Calculated properties

We ran r2SCAN+rVV10 on the reaction SiH2I2(g) → SiH2I* + I* (dissociative adsorption) at neighbouring atoms of two dimers in one row (bare Si and bare Si) on otherwise H-covered Si(001) with a (2×1) reconstruction (lateral cell area of 2.36 nm²) (remark: not checked against measurements) and found that its adsorption energy prior to reaction, negative for binding is -0.51 eV and its energy change on going from the separated reactants to the product is -2.83 eV.

When an O atom (bonded to 2 In and 1 Zn at 1.86 to 2.15 Å) in In-Ga-Zn oxide (amorphous, 4:1:1 metal atomic ratio) (non-defective cell, melt-quench realization 6) is calculated with LAK on r2SCAN geometries (remark: such values missed their lab check; a learned potential made the glass), the electric quadrupole coupling constant C_Q of the O-17 nucleus is 4.23 MHz.

We ran DFT (r2SCAN) on an O atom (bonded to 3 Ga; 3.15 Å from the defect) at an O vacancy with one H 4.3 Å away (charge +1; as H on metal; the missing O was bonded to 3 Ga and 1 Zn; the metals nearest to the vacant site are Ga at 2.1 Å, Zn at 2.2 Å, Ga at 2.4 Å, Ga at 2.5 Å and Ga at 3.1 Å) in amorphous InGaZnO4 of low density (5.53 g/cm³) (remark: not checked against measurements; a learned potential made the glass; the structure isn't a minimum in HSE06; without the cell's charged background, about 0.2 eV higher per unit of positive charge; with the core hole its sign may differ) and found that its O 1s BE shift (initial state only) vs. mean O BE of the defect-free film is 0.47 eV and its O 1s BE shift (initial state only, same atom, defective minus pristine) is 0.27 eV.

We ran DFT (r2SCAN) on a Ti atom occupying a Hf lattice site (Ti(Hf)) in ordered Hf₀.₅Zr₀.₅O₂ in Pc (total magnetic moment 1 μB for q = -1 and 2 μB for q = -2) (remark: from an extrapolated curve; such barriers missed their lab check, and real ones can be far lower) and found that its Marcus barrier for conduction-band electron capture by the -1 charge state is 0.07 eV.

We ran HSE06-D3(BJ)//r2SCAN+rVV10 on a neutral Cd atom on Ga's site in clean (110)-oriented GaSb surface (lateral cell area of 1.58 nm²) (remark: r2SCAN+rVV10 missed its lab check; its electronic state is in doubt) and found that its ΔE_seg from layer 6 to the surface layer, negative when the atom prefers the surface layer is -0.28 eV, its E_seg (layer 6 → layer 2), negative if favorable is -0.17 eV, its segregation energy from the sixth atomic layer to the third atomic layer, negative if favourable is -0.04 eV and its segregation energy from layer 6 to layer 4, negative if favorable is -0.02 eV.

We ran DD-PBE0 on HSE06 geometries on Au on Mg's site in MgO in Fm-3m (charge +1, spin 1, about Oh symmetry, nucleus: Mg with 6 O at 2.06 to 2.10 Å, 4.26 Å from the atom with the most spin, mean of 6 alike) (remark: the isotropic part lacks core polarization) and found that its isotropic HFCC of magnesium-25 is -1.41 MHz and its ²⁵Mg axial hyperfine parameter b (A∥ = a + 2b) is -0.28 MHz.

When the reaction Al(dmap)Cl* → Al(dmap)* + Cl* on Al-terminated NiAl(100) (dmap: 1-dimethylamino-2-propoxide) is calculated with harmonic transition-state theory on rev-vdW-DF2 (remark: this method missed its lab check on barriers), the log10 of the forward rate constant in s⁻¹ at 200 °C is 11.6, the log10 of the forward rate constant in s⁻¹ at 300 °C is 11.8, the log10 of the forward rate constant in s⁻¹ at 400 °C is 11.9 and the log10 of the reverse reaction rate per site in s⁻¹ at unit coverages and 300 °C is 10.0.

When an O atom (bonded to 3 In; 3.21 Å from the defect) at an O vacancy (charge 0; the missing O was bonded to 2 In and 2 Zn; nearest metals In at 1.6 Å, Zn at 1.8 Å, In at 2.3 Å, Zn at 2.5 Å and Zn at 3.4 Å) in In-Ga-Zn oxide (amorphous, 2:1:3 metal atomic ratio) is calculated with HSE06 on r2SCAN geometries (remark: such values missed their lab check; a learned potential made the glass), the electric quadrupole coupling constant C_Q of the O-17 nucleus is 5.01 MHz.

We ran binary-encounter-Bethe (BEB) theory on G0W0 levels//ωB97X-D3(BJ) on gaseous Ag(NH3) (name: amminesilver) (remark: not checked against measurements) and found that its total electron ionization cross section at 50 eV is 10.1 Å², its total electron ionization cross section at 70 eV is 10.4 Å², its total electron ionization cross section at 100 eV is 10.1 Å², its total electron ionization cross section at 200 eV is 8.25 Å², its total electron ionization cross section at 500 eV is 5.03 Å² and its total electron ionization cross section at 1000 eV is 3.10 Å².

When the recoil ejection of Mo from the surface of clean Mo(110) + 3.6 N/nm² (one trajectory following a 11.49 eV push of Mo directly away from the surface along its normal, 10 Mo-Mo and 1 Mo-N bonds holding it, 1.08 Å beneath the uppermost atom, 0.84 nm² cell at 0 K) is calculated with r2SCAN molecular dynamics, the sphere-integrated magnetic moment on the Mo after 10.65 fs is 0.00 Bohr magnetons, the sphere-integrated magnetic moment on the Mo after 22.99 fs is 1.44 Bohr magnetons, the sphere-integrated magnetic moment on the Mo after 36.33 fs is 2.60 Bohr magnetons, the sphere-integrated magnetic moment on the Mo after 48.32 fs is 3.24 Bohr magnetons, the sphere-integrated magnetic moment on the Mo after 64.24 fs is 3.73 Bohr magnetons and the sphere-integrated magnetic moment on the Mo after 81.08 fs is 3.95 Bohr magnetons.

When the one-electron aqueous reduction converting [WOF₄(H₂O)]⁻ into [WF₄(OH)₂]²⁻ is calculated with ωB97M-V/C-PCM//B3LYP-D4 with no outer waters and a literature proton hydration energy (remark: the same calculation in ωB97M-V/SMD missed its lab check), the standard-state reduction potential referenced to SHE is -1.26 V.

When Zr diffusion via vacancies in TaSi₂ (tantalum disilicide) in P6₂22 (on the Ta sublattice, in a pair with one Ta vacancy) is calculated with DFT (r2SCAN) (remark: not checked against measurements), the E_b(solute–vacancy), with E_b > 0 for attraction is 0.12 eV.

We ran PBEsol ΔSCF on r2SCAN+rVV10 geometries on an F atom (in a molecule with no bond to the surface; bonded to C; one of 6 alike) of intact adsorbed hexafluoroacetylacetone (enol) on amorphous SiO2 with 4.1 OH per nm² (coverage 0.69 per nm²) (remark: not checked against measurements; one small patch, and a learned potential made the glass; the surface is metastable, as it has a lower form) and found that its core-level F 1s binding-energy shift relative to F bonded to C in gaseous Hhfac, a mean over 6 such atoms is -0.56 eV.

When brittle cleavage along a (111) sheet of In solutes occupying Cu lattice sites in Cu (copper) in Fm3̄m (Γ_In = 6.03 nm⁻² (1 per 3 primitive 2D cells), cell charge q = 0, cleaved between atomic planes spaced by 2.06 Å) is calculated with DFT (r2SCAN) (remark: not checked against measurements), the W_sep(with In) − W_sep(pure) per In atom for rigid cleavage is -0.93 eV, the σ_max of the rigid traction–separation curve is 16.2 GPa and the relative shift of the maximum traction from the pure-crystal value is -26.8 %.

We ran transition-state theory with Eckart tunneling on ωB97M-V//ωB97X-D3(BJ) on the protonolysis reaction InCl₃ + CH₃C(O)OH → In(CH₃C(O)O)Cl₂ + HCl in the gas phase (remark: this method missed its lab check on rates; overstated, as the saddle lies below the reactants) and found that its high-pressure-limit log₁₀(reaction efficiency per collision) at 100 °C is -3.7, its high-pressure-limit log₁₀(reaction efficiency per collision) at 200 °C is -4.0, its high-pressure-limit log₁₀(reaction efficiency per collision) at 300 °C is -4.1 and its high-pressure-limit log₁₀(reaction efficiency per collision) at 400 °C is -4.2.

When the surface reaction CHCHCHCHC* → CHCHCHC* + CH* on the Si termination of HfSi(210) indexed with b < c < a is calculated with rev-vdW-DF2 (remark: the barrier may be too low, as DFT didn't follow the whole path), the breaking C–C bond length in the transition state is 2.24 Å, the TS imaginary mode frequency with a frozen slab (absolute value) is 250 cm-1, the net Bader charge of the adsorbate at the transition state is -3.37 e and the ZPE correction to the forward barrier is -0.08 eV.